Simulation summary

| Crystal | Symmetry | Theory | Remark | Result |
|---|---|---|---|---|
| cubic MgNi3B | Pm-3m, no. 221 | r2SCAN | - | average QTAIM charge of Mg 1.61 e; average QTAIM charge of Ni -0.39 e; average QTAIM charge of B -0.44 e |
| monoclinic Sc2Al3Si2 | C2/m, no. 12 | r2SCAN | - | E_form -0.54 eV per atom |
| monoclinic LiDyO2 | P2_1/c, no. 14 | r2SCAN | 4f levels left out | energy above hull (E_hull) 13 meV per atom; density 6.46 g/cc |
| YCoSi | P4/nmm | r2SCAN | - | per-atom electron population of the occupied Y(4d) states 2.2; yttrium 4d band centre (filled states only, Fermi level at zero) -2.34 eV; per-atom electron population of the occupied Co(3d) states 7.9; cobalt 3d band centre (filled states only, Fermi level at zero) -2.17 eV; per-atom electron population of the occupied Si(3p) states 3.1; silicon 3p band centre (filled states only, Fermi level at zero) -3.24 eV |
| NaAgSrI4 | Imma | r2SCAN+rVV10 | - | average QTAIM charge of Na 0.86 e; average QTAIM charge of Ag 0.38 e; average QTAIM charge of Sr 1.54 e; average QTAIM charge of I -0.70 e |
| orthorhombic HfZr2As3 | Immm, no. 71 | r2SCAN | - | rigidity modulus 68.0 GPa; Young modulus 173 GPa; Poisson coefficient 0.27; density 8.05 g/cc; bulk modulus of elasticity 128 GPa; universal anisotropy index A^U 2.0 |
| monoclinic RbYMgTe3 | P2_1/m, no. 11 | r2SCAN+rVV10 | - | E_form -1.43 eV per atom |
| monoclinic Nd2MgFeO6 | P2_1/c, no. 14 | r2SCAN+U | 4f levels left out | energy above hull (E_hull) 21 meV per atom; density 6.55 g/cc; net non-4f magnetic moment 0.00 μB per formula unit |